HISS gives Zn on Si's site near the interface of amorphous SiO2 on amorphous InGaZnO4 (5.3 Å into the amorphous SiO2 from interface 1, at a site bonded to 4 O) (remark: one site in one model; shallow levels aren't counted) a stable charge state at the a-InGaZnO4 VBM of 0.00 e and a stable charge state at the CBM of amorphous InGaZnO4 of -2 e.